compound  space group  system  method  remark  three-axis average of the transverse orbital MR at a field-mean free path product of 100 T nm [%]  three-axis average of the transverse orbital MR at a field-mean free path product of 1000 T nm [%]  orbital magnetoresistance with field parallel to current (average of three axes, B times mean free path = 100 T nm) [%]  orbital magnetoresistance with field parallel to current (average of three axes, B times mean free path = 1000 T nm) [%]
La3Ir2  No. 148  r2SCAN-optimized geometry  LAK + Boltzmann transport with a constant mean free path  not checked against measurements; the structure isn't fully relaxed  6.0  120  3.9  67
LiPd2Tl  No. 139  r2SCAN-optimized geometry  r2SCAN with spin–orbit coupling + Boltzmann transport with a constant mean free path  not checked against measurements  0.53  20  0.25  8.5
KCu4Sb2  No. 166  r2SCAN-optimized geometry  HSE06 + Boltzmann transport with a constant mean free path  not checked against measurements  1.2  45  1.1  15
Pt2NiGe  Fmmm  r2SCAN structure, axes a < b < c  r2SCAN with spin–orbit coupling + Boltzmann transport with a constant mean free path  not checked against measurements  2.8  95  1.1  18
LiPt7  No. 225  r2SCAN-optimized geometry  r2SCAN + Boltzmann transport with a constant mean free path  not checked against measurements  4.4  66  3.1  43
YPt2In  No. 194  r2SCAN-optimized geometry  r2SCAN with spin–orbit coupling + Boltzmann transport with a constant mean free path  not checked against measurements  1.3  36  0.47  11
Chevrel-type CdMo6Se8  -  r2SCAN-optimized geometry  PBEsol + Boltzmann transport with a constant mean free path  not checked against measurements  1.9  51  1.2  30
Lu5Sn3  No. 193  r2SCAN-optimized geometry  HSE06 + Boltzmann transport with a constant mean free path  not checked against measurements  2.9  60  1.3  21
MgNi3B2  No. 181  r2SCAN-optimized geometry  r2SCAN + Boltzmann transport with a constant mean free path  not checked against measurements  2.4  71  0.95  21
hexagonal Laves phase MgIr2  -  r2SCAN-optimized geometry  r2SCAN + Boltzmann transport with a constant mean free path  not checked against measurements  2.5  44  1.1  15
LiRhGa2  No. 225  r2SCAN-optimized geometry  r2SCAN + Boltzmann transport with a constant mean free path  not checked against measurements  0.44  15  0.27  10
Ca2Pd2In  No. 15  crystal structure from r²SCAN, cell edges b, c, a in order of increasing length  PBEsol + Boltzmann transport with a constant mean free path  not checked against measurements  3.3  58  1.8  31